First-principles data

## PbTi(PO4)2 (C2/c)
r²SCAN results
calculated direct gap Eg^dir: 3.08 eV
calculated band gap including spin-orbit coupling: 3.07 eV

## Gd2PCl2 (P-3m1)
r2SCAN+rVV10 results
average QTAIM charge of Gd: 1.74 e
average QTAIM charge of P: -1.92 e
average QTAIM charge of Cl: -0.78 e

## Gd2GeO5 (C2/c)
HSE results
calculated energy gap: 5.68 eV

## Ca2Ir2Ge2B (C2/m)
r²SCAN results
elastic stiffness C11: 136 GPa
elastic stiffness C12: 61.5 GPa
elastic stiffness C13: 50.5 GPa
elastic stiffness C22: 203 GPa
elastic stiffness C23: 46.1 GPa
elastic stiffness C33: 159 GPa

## TbTiGe (I4/mmm)
r²SCAN results
imaginary part of the interband dielectric function at 0.5 eV: 25
imaginary part of the interband dielectric function at 0.75 eV: 22
imaginary part of the interband dielectric function at 1 eV: 20
imaginary part of the interband dielectric function at 1.25 eV: 15
imaginary part of the interband dielectric function at 1.5 eV: 18
imaginary part of the interband dielectric function at 2 eV: 19

## Cs2Er2NpSe6 (C2/m)
HSE results
remark: 4f levels left out
calculated energy gap: 2.43 eV

## CaMg2I6 (C2/m)
r2SCAN+rVV10 shifted to the HSE06 gap results
RI (long-wavelength limit): 2.02
optical permittivity ε_opt: 4.06
index of refraction n for 589 nm light: 2.08
zero-frequency electronic birefringence Δn(0): 0.033
refractive-index anisotropy at 589 nm: 0.039
Abbe coefficient: 23

## Sr2Fe3O3Se2 (Pbam)
HSE results
calculated energy gap: 3.22 eV

## ScCrPd6 (P4/mmm)
r²SCAN results
atomic volume: 15.3 Å³ per atom

## Bi4Sb3Te (Pm)
r2SCAN+rVV10 results
elastic stiffness C11: 54.4 GPa
elastic stiffness C12: 22.3 GPa
elastic stiffness C13: 31.2 GPa
elastic stiffness C22: 73.3 GPa
elastic stiffness C23: 40.3 GPa
elastic stiffness C33: 56.5 GPa

## CuCm3SnS7 (P63)
r²SCAN results
atomic volume: 22.3 Å³ per atom

## RbMnGaF6 (P312)
r2SCAN+U results
E_above_hull: 11 meV atom⁻¹
D_calc: 3.53 g/cm^3